Simulation summary

MgCd2SnO4 (Amm2), neutral Cd-on-Mg antisite, 32-atom cell, from the pure elements
functional: HSE06+D3(BJ)
remark: doubtful: it includes the strain energy of another functional's geometry
formation energy E_f: 3.40 eV

tetragonal Ru3CoAl4 (P4/mmm), neutral Ru vacancy (8-fold site), 32-atom cell, chemical potentials of the pure elements
functional: PET-MAD-S 1.6 (machine-learned potential)
formation energy E_f: 1.38 eV

tetragonal Zr2MnIr2NiAl2 (P-4m2), neutral Ir vacancy (site 2 of 2), 32-atom cell, chemical potentials of the pure elements
functional: DFT (PBEsol)
formation energy E_f: 2.09 eV

orthorhombic Hf2TiNbSi8 (C222), neutral antisite Hf on the Si sublattice (next to 3 Hf, 1 Nb, 9 Si and 1 Ti), 36-atom cell, chemical potentials of the pure elements
functional: DFT (r2SCAN)
formation energy E_f: 1.39 eV